Calculations on EtI adsorbed on α-cristobalite SiO2(101) with 4.9 single silanols per nm² (coverage 0.61 per nm², intact) with ωB97M-V//r²SCAN+rVV10 (remark: the same calculation in r2SCAN+rVV10 missed its lab check) yield an E_ads (negative for stable adsorption) of -0.51 eV.